Calculated properties

We ran DFT-r2SCAN on Cu2CdGeTe2S2 [Fmm2] and found that its mean Bader basin volume (Cu) is 15.5 Å³, its mean Bader basin volume (Cd) is 21.6 Å³, its mean Bader basin volume (Ge) is 17.2 Å³, its mean Bader basin volume (Te) is 35.3 Å³ and its mean Bader basin volume (S) is 25.5 Å³.

We ran DFT-r2SCAN on Pd2InGa [P4/mmm] and found that its mean Bader basin volume (Pd) is 17.6 Å³, its mean Bader basin volume (In) is 16.9 Å³ and its mean Bader basin volume (Ga) is 12.0 Å³.

When GaHgRbF₆ [P312, No. 149] is calculated with DFT-r2SCAN, the mean Bader basin volume (Rb) is 27.6 Å³, the mean Bader basin volume (Hg) is 19.6 Å³, the mean Bader basin volume (Ga) is 6.5 Å³ and the mean Bader basin volume (F) is 16.2 Å³.

We ran DFT-r2SCAN on Sn₆V₆Tm [P6/mmm, No. 191] and found that its mean Bader basin volume (Tm) is 15.8 Å³, its mean Bader basin volume (V) is 12.9 Å³ and its mean Bader basin volume (Sn) is 24.1 Å³.

When Sc3MgRu4 [R-3m] is calculated with DFT-r2SCAN, the mean Bader basin volume (Sc) is 9.9 Å³, the mean Bader basin volume (Mg) is 5.2 Å³ and the mean Bader basin volume (Ru) is 23.2 Å³.

When Rh₂S₃ [R3̄c, No. 167] is calculated with DFT-r2SCAN, the mean Bader basin volume (Rh) is 14.1 Å³ and the mean Bader basin volume (S) is 17.8 Å³.

When YKSiS₄ [P2₁, No. 4] is calculated with DFT-r2SCAN, the mean Bader basin volume (K) is 22.2 Å³, the mean Bader basin volume (Y) is 14.7 Å³, the mean Bader basin volume (Si) is 5.3 Å³ and the mean Bader basin volume (S) is 32.8 Å³.

When InNaCsI₃ [P2₁/m, No. 11] is calculated with r2SCAN+rVV10, the mean Bader basin volume (Cs) is 41.3 Å³, the mean Bader basin volume (Na) is 10.6 Å³, the mean Bader basin volume (In) is 33.0 Å³ and the mean Bader basin volume (I) is 55.7 Å³.

We ran DFT-r2SCAN on Al₃PtY [P2₁/m, No. 11] and found that its mean Bader basin volume (Y) is 17.0 Å³, its mean Bader basin volume (Pt) is 35.6 Å³ and its mean Bader basin volume (Al) is 13.7 Å³.

We ran r2SCAN+rVV10 on C6H8CdN10S2 [P21/c] and found that its mean Bader basin volume (Cd) is 15.2 Å³, its mean Bader basin volume (C) is 9.3 Å³, its mean Bader basin volume (N) is 14.5 Å³, its mean Bader basin volume (H) is 4.4 Å³ and its mean Bader basin volume (S) is 28.0 Å³.

When Cs2Yb2BiP [P4mm] is calculated with r2SCAN+rVV10, the mean Bader basin volume (Cs) is 42.8 Å³, the mean Bader basin volume (Yb) is 20.6 Å³, the mean Bader basin volume (Bi) is 56.6 Å³ and the mean Bader basin volume (P) is 45.6 Å³.

When MoSr₂BaN₄ [Pmn2₁, No. 31] is calculated with DFT-r2SCAN, the mean Bader basin volume (Ba) is 28.1 Å³, the mean Bader basin volume (Sr) is 19.6 Å³, the mean Bader basin volume (Mo) is 12.7 Å³ and the mean Bader basin volume (N) is 20.5 Å³.

When ZnCuCoTi [F4̄3m, No. 216] is calculated with DFT-r2SCAN, the mean Bader basin volume (Ti) is 9.9 Å³, the mean Bader basin volume (Co) is 14.4 Å³, the mean Bader basin volume (Cu) is 14.2 Å³ and the mean Bader basin volume (Zn) is 13.0 Å³.

We ran DFT-r2SCAN on CdBi₂GeO₆ [P2₁/c, No. 14] and found that its mean Bader basin volume (Bi) is 20.4 Å³, its mean Bader basin volume (Cd) is 15.3 Å³, its mean Bader basin volume (Ge) is 7.9 Å³ and its mean Bader basin volume (O) is 14.5 Å³.

When RhNdH₆ [R3̄m, No. 166] is calculated with DFT-r2SCAN, the mean Bader basin volume (Nd) is 18.1 Å³, the mean Bader basin volume (Rh) is 16.6 Å³ and the mean Bader basin volume (H) is 6.0 Å³.

We ran DFT-r2SCAN on AgLaSi₂ [P2₁/m, No. 11] and found that its mean Bader basin volume (La) is 22.7 Å³, its mean Bader basin volume (Ag) is 20.4 Å³ and its mean Bader basin volume (Si) is 20.3 Å³.

We ran r2SCAN+rVV10 on CuSbTe₃ [P2₁/m, No. 11] and found that its mean Bader basin volume (Cu) is 14.0 Å³, its mean Bader basin volume (Sb) is 26.8 Å³ and its mean Bader basin volume (Te) is 33.9 Å³.

We ran DFT-r2SCAN on InCrSc₂C [P4/mmm, No. 123] and found that its mean Bader basin volume (Sc) is 11.1 Å³, its mean Bader basin volume (Cr) is 15.1 Å³, its mean Bader basin volume (In) is 32.1 Å³ and its mean Bader basin volume (C) is 15.4 Å³.

We ran DFT-r2SCAN on ZnTeO4 [Pbcn] and found that its mean Bader basin volume (Zn) is 8.9 Å³, its mean Bader basin volume (Te) is 8.7 Å³ and its mean Bader basin volume (O) is 12.4 Å³.

When CoRbF₃ [Cmcm, No. 63] is calculated with r2SCAN+U, the mean Bader basin volume (Rb) is 22.9 Å³, the mean Bader basin volume (Co) is 9.0 Å³ and the mean Bader basin volume (F) is 13.7 Å³.

We ran DFT-r2SCAN on La₂P₃N₇ [C2/c, No. 15] and found that its mean Bader basin volume (La) is 18.9 Å³, its mean Bader basin volume (P) is 3.5 Å³ and its mean Bader basin volume (N) is 14.3 Å³.

When MoZnO₄ [C2/m, No. 12] is calculated with DFT-r2SCAN, the mean Bader basin volume (Zn) is 8.8 Å³, the mean Bader basin volume (Mo) is 10.9 Å³ and the mean Bader basin volume (O) is 15.1 Å³.

We ran DFT-r2SCAN on InAuZr₆ [Pm3̄, No. 200] and found that its mean Bader basin volume (Zr) is 18.9 Å³, its mean Bader basin volume (Au) is 30.2 Å³ and its mean Bader basin volume (In) is 28.4 Å³.

We ran DFT-r2SCAN on Zr₃CSbN [P3̄m1, No. 164] and found that its mean Bader basin volume (Zr) is 13.2 Å³, its mean Bader basin volume (C) is 14.9 Å³, its mean Bader basin volume (Sb) is 27.9 Å³ and its mean Bader basin volume (N) is 13.1 Å³.

We ran r2SCAN+rVV10 on HfUS₄ [Imma, No. 74] and found that its mean Bader basin volume (U) is 19.6 Å³, its mean Bader basin volume (Hf) is 12.2 Å³ and its mean Bader basin volume (S) is 30.9 Å³.

When Ga₃IrMg₃Ge₂ [P6̄2m, No. 189] is calculated with DFT-r2SCAN, the mean Bader basin volume (Mg) is 6.3 Å³, the mean Bader basin volume (Ir) is 27.5 Å³, the mean Bader basin volume (Ga) is 16.9 Å³ and the mean Bader basin volume (Ge) is 30.2 Å³.

We ran DFT-r2SCAN on Cu5GaAl2 [I4/mmm] and found that its mean Bader basin volume (Cu) is 14.3 Å³, its mean Bader basin volume (Ga) is 13.5 Å³ and its mean Bader basin volume (Al) is 7.4 Å³.

We ran DFT-r2SCAN on Sn₃AlLa₄ [Pmm2, No. 25] and found that its mean Bader basin volume (La) is 27.3 Å³, its mean Bader basin volume (Al) is 29.7 Å³ and its mean Bader basin volume (Sn) is 38.3 Å³.

We ran DFT-r2SCAN on Ga₂Pt₂Ni₅ [C2/m, No. 12] and found that its mean Bader basin volume (Ni) is 10.8 Å³, its mean Bader basin volume (Pt) is 17.4 Å³ and its mean Bader basin volume (Ga) is 10.9 Å³.

We ran DFT-r2SCAN on Cu₂Ni₅Fe [I4/mmm, No. 139] and found that its mean Bader basin volume (Fe) is 10.0 Å³, its mean Bader basin volume (Ni) is 11.0 Å³ and its mean Bader basin volume (Cu) is 11.0 Å³.

We ran DFT-r2SCAN on Ga₄RhNi₂Ca [R3̄m, No. 166] and found that its mean Bader basin volume (Ca) is 15.1 Å³, its mean Bader basin volume (Ni) is 14.7 Å³, its mean Bader basin volume (Rh) is 16.1 Å³ and its mean Bader basin volume (Ga) is 17.5 Å³.

We ran r2SCAN+rVV10 on PtSe2 [Pbca] and found that its mean Bader basin volume (Pt) is 22.5 Å³ and its mean Bader basin volume (Se) is 23.1 Å³.